compound	system	functional	remark	isotropic Ge-73 hyperfine coupling constant of the atom with the largest spin density, charge state -1 [MHz]
interstitial O near the interface of HfO2 on Ge(001)	0.5 Å into the Ge from interface 1, the upper (001) face of Ge against HfO2, bonded to 2 Ge at charge +2, bonded to 1 Ge + 1 Hf at charge -2	DFT-HSE06	one site in one model; the defect moves or rebonds away from this site; its depth differs with its charge; this method missed its lab check	-138.6